We ran B3LYP-D4/C-PCM with no outer waters on aqueous [MnF(OH)(H2O)4]⁺ (octahedral, quintet) and found that its bond distance R(Mn–F) is 1.829 Å, its Mn–O(hydroxo) bond length is 1.818 Å, its shortest Mn–OH2 bond length is 2.126 Å and its length of the longest manganese–water bond is 2.164 Å.